DFT results

PBEsol run on ZnMgSSe [R3m, #160], -2.4% (101̄0) biaxial strain finished: strain energy per atom = 8.453 meV/atom, ⟨σ∥⟩ (tension positive) = -2.340 GPa